Compound	Space group	Theory	Permittivity at 633 nm (ε1)	Permittivity at 633 nm (ε2)
PRh$_{12}$Zr$_{4}$	Im-3m	r²SCAN	16	27